{"formula": "Na interstitial near the SiO2/Si3N4 interface", "case": "4.8 Å into the amorphous Si3N4 from interface 2, bonded to 1 H + 3 N at charge +1", "xc": "HSE06", "remark": "one site in one model", "integrated spin density in charge state +1 [Bohr magnetons]": 0.00, "minimum bond length at the Na atom (Na–H bond), charge state +1 [Å]": 2.240, "IAO partial charge on Na (charge state +1) [e]": 0.81}
{"formula": "interstitial H near the interface of Al2O3 on In-terminated InAs(001)", "case": "2.0 Å into the InAs from interface 2, the lower cation-terminated (001) face of InAs against Al2O3, bonded to 1 As at charge +1, bonded to 1 In at charge -1", "xc": "HSE06", "remark": "one site in one model", "integrated spin density in charge state 0 [Bohr magnetons]": 1, "minimum bond length at the H atom (H–As bond), charge state 0 [Å]": 1.604, "IAO partial charge on H (charge state 0) [e]": -0.02, "highest Hirshfeld atomic spin density, on In, q = 0 [Bohr magnetons]": 0.24}
{"formula": "Hf on Si's site near the interface of Hf0.5Zr0.5O2/SiO2 on Si(001)", "case": "1.5 Å into the amorphous SiO2 from interface 2, the first interface of SiO2 with Hf0.5Zr0.5O2, at a site bonded to 4 O", "xc": "HSE06", "remark": "one site in one model", "integrated spin density in charge state 0 [Bohr magnetons]": 0.00, "minimum bond length at the Hf atom (Hf–O bond), charge state 0 [Å]": 1.918, "IAO partial charge on Hf (charge state 0) [e]": 1.58}
{"formula": "V_O+H near the SiO2/relaxed Si0.25Ge0.75(001) interface", "case": "a-SiO2 side of interface 1, d = 0.0 Å", "xc": "HSE06", "remark": "one site in one model", "integrated spin density in charge state 0 [Bohr magnetons]": 1, "minimum bond length at the H atom (H–Si bond), charge state 0 [Å]": 1.497, "IAO partial charge on H (charge state 0) [e]": -0.11, "highest Hirshfeld atomic spin density, on Ge, q = 0 [Bohr magnetons]": 0.42}
{"formula": "oxygen-vacancy–nitrogen complex near the amorphous HfO2/amorphous SiO2 interface (model no. 2)", "case": "a-HfO2 side of interface 1, d = 0.3 Å", "xc": "HSE06", "remark": "one site in one model", "integrated spin density in charge state 0 [Bohr magnetons]": 1, "minimum bond length at the N atom (N–Si bond), charge state 0 [Å]": 1.719, "IAO partial charge on N (charge state 0) [e]": -0.78, "highest Hirshfeld atomic spin density, on N, q = 0 [Bohr magnetons]": 0.75}
{"formula": "V_O–F pair near the orthorhombic Hf0.5Zr0.5O2(100)/amorphous SiO2 heterointerface", "case": "5.9 Å beyond interface 1, inside orthorhombic Hf0.5Zr0.5O2", "xc": "HSE06", "remark": "one site in one model", "integrated spin density in charge state +1 [Bohr magnetons]": 0.00, "minimum bond length at the F atom (F–Zr bond), charge state +1 [Å]": 2.148, "IAO partial charge on F (charge state +1) [e]": -0.50}
{"formula": "interstitial oxygen near the interface between amorphous HfO2 and the underlying amorphous InGaZnO4", "case": "4.5 Å inside a-InGaZnO4 from interface 2, coordinated by 2 O (q = +2) or by 1 In and 2 Zn (q = -2)", "xc": "HSE06", "remark": "one site in one model; the defect moves or rebonds away from this site; its depth differs with its charge", "integrated spin density in charge state -2 [Bohr magnetons]": 0.00, "minimum bond length at the O atom (O–Zn bond), charge state -2 [Å]": 1.877, "IAO partial charge on O (charge state -2) [e]": -1.16}
{"formula": "regular As-As bond + O, near the Al2O3/In0.5Ga0.5As(001) interface, As-terminated", "case": "1.2 Å into the In0.5Ga0.5As from its upper (001) interface with Al2O3, arsenic-terminated (interface 1)", "xc": "HSE06", "remark": "one site in one model", "integrated spin density in charge state +1 [Bohr magnetons]": 1, "minimum bond length at the O atom (O–Al bond), charge state +1 [Å]": 1.740, "IAO partial charge on O (charge state +1) [e]": -0.85, "highest Hirshfeld atomic spin density, on As, q = +1 [Bohr magnetons]": 0.57}